compound	symmetry	theory	result
AgGeO$_{3}$	Pmma, #51	r2SCAN+rVV10	hole density of states mass 12 m_e; effective density of valence states at 300 K 1.1e+21 per cm³; distance to the next valence band of its spin 0.00 eV
Mn3GeS7	P1	r2SCAN+rVV10	hole density of states mass 3.6 m_e; effective density of valence states at 300 K 1.7e+20 per cm³; distance to the next valence band of its spin 0.12 eV
MgMoF6	C2/m	r2SCAN+U+rVV10	hole density of states mass 15 m_e; effective density of valence states at 300 K 1.5e+21 per cm³; distance to the next valence band of its spin 0.24 eV
Mn$_{2}$Cl$_{3}$F	C2/m, #12	r2SCAN+U+rVV10	hole density of states mass 6.6 m_e; effective density of valence states at 300 K 4.2e+20 per cm³; distance to the next valence band of its spin 0.09 eV
ScI$_{2}$Br	Immm, #71	r2SCAN+rVV10	hole density of states mass 1.4 m_e; effective density of valence states at 300 K 4.2e+19 per cm³; distance to the next valence band 0.61 eV
AgNb$_{2}$PS$_{10}$	C2/c, #15	r2SCAN+rVV10	hole density of states mass 10 m_e; effective density of valence states at 300 K 8.3e+20 per cm³; distance to the next valence band 0.00 eV
triclinic C4H6CdClN2O4P	P-1, #2	r2SCAN+rVV10	hole density of states mass 4.2 m_e; effective density of valence states at 300 K 2.2e+20 per cm³; distance to the next valence band 0.01 eV
Cs$_{2}$PuAs$_{2}$O$_{6}$	C2/m, #12	r2SCAN+rVV10	hole density of states mass 5.1 m_e; effective density of valence states at 300 K 2.9e+20 per cm³; distance to the next valence band of its spin 0.00 eV
C$_{16}$H$_{11}$Cl$_{4}$CsO$_{6}$	P-1, #2	r2SCAN+rVV10	hole density of states mass 10 m_e; effective density of valence states at 300 K 7.9e+20 per cm³; distance to the next valence band 0.00 eV
La(NO3)3	P21/c	r2SCAN+rVV10	hole density of states mass 12 m_e; effective density of valence states at 300 K 1.1e+21 per cm³; distance to the next valence band 0.00 eV
In$_{2}$S$_{3}$	Cm, #8	r2SCAN+rVV10	hole density of states mass 3.8 m_e; effective density of valence states at 300 K 1.9e+20 per cm³; distance to the next valence band 0.19 eV
Pb$_{2}$CdO$_{2}$I$_{2}$	C2/m, #12	r2SCAN+rVV10	hole density of states mass 1.4 m_e; effective density of valence states at 300 K 4.2e+19 per cm³; distance to the next valence band 0.19 eV